## Nb in Im-3m, Si on Nb's site at the 1/2⟨111⟩ edge dislocation, Burgers vector 1/2⟨111⟩, line along ⟨112⟩, glide plane (110), one defect per 8.0 Å of line
PBEsol results
distance between Si and its closest neighboring atom in the bulk: 2.81 Å
q_Löwdin(Si), bulk: -0.37 e